Calculated properties

Calculations on tetragonal CaEu2AsBr3 [P4/mmm] with r2SCAN+rVV10 yield a first-neighbor distance r(Ca–As) of 3.00 Å and a first-neighbor distance r(Eu–Br) of 3.00 Å.